Q: What does r2SCAN give for Cu₁₀Fe₂Sb₄S₁₃ in I-42m?
A: The E(VB) − E(VB−1) in the spin channel of the valence-band maximum is 0.00 eV.

Task: estimate the r2SCAN result for Ba6Ag16N in Im-3m.
Answer: orbital-resolved DOS at E_F for Ba 5d (eV⁻¹ per Ba atom) 0.37, orbital-resolved DOS at E_F for Ag 4d (eV⁻¹ per Ag atom) 0.029 and orbital-resolved DOS at E_F for N 2p (eV⁻¹ per N atom) 0.11

Task: estimate the r²SCAN+rVV10 result for Rb₃Tl₃As₂ in Cmcm.
Answer: total solar absorptance of an opaque surface 64 %, fraction of daylight transmitted by a 10-nm-thick film 41 %, hyperbolic window width 0.00 eV and ⟨ε_2^inter⟩ (800–2500 nm) 7.7

Q: What does r2SCAN give for AuInSn in P4₂/mmc?
A: The interband contribution to ε_2 at 3 eV is 11 and the interband contribution to ε_2 at 5 eV is 3.4.